r2SCAN with half a core hole gives an O atom (neighbours In at 2.07 Å (which has 5 O), In at 2.12 Å (6 O), In at 2.15 Å (6 O)) in amorphous In-Ga-Zn-O (In:Ga:Zn = 2:1:1) (defect-free, quenched sample 1, 1 eV broadening, energy scale calibrated to ZnO's measured peak) (remark: such values missed their lab check; a learned potential made the glass) an O K-edge XANES onset energy at σ = 0.25 Mb of 530.79 eV, an O K-edge XAS centroid (528–548 eV) of 538.48 eV, a 1st peak energy in O K-XANES (of 5 peaks) of 532.9 eV, an energy position of oxygen K-edge XANES peak 2 of 5 of 537.1 eV, a position of the 3rd of 5 oxygen K-edge X-ray absorption peaks of 539.5 eV and an oxygen K-edge absorption peak energy (4th of 5 peaks) of 542.8 eV.